Computed values

[r2SCAN] amorphous Ga-Zn oxide (Ga:Zn = 5:1), Ga atom (bonded to 4 O; 2.52 Å from the defect) at interstitial H (charge -1; as a hydroxyl; nearest metals Ga at 2.4 Å, Ga at 2.5 Å, Ga at 2.5 Å, Ga at 2.7 Å and Ga at 2.9 Å) (remark: not checked against measurements; a learned potential made the glass; metals trap two of the electrons; includes a lasting rearrangement of the glass; without the cell's charged background, about 0.2 eV higher per unit of positive charge; with the core hole its sign may differ): initial-state Ga 1s binding-energy shift (relative to its element's mean in the defect-free film) = 0.25 eV, initial-state Ga 1s binding-energy shift (relative to the same atom without the defect) = 0.04 eV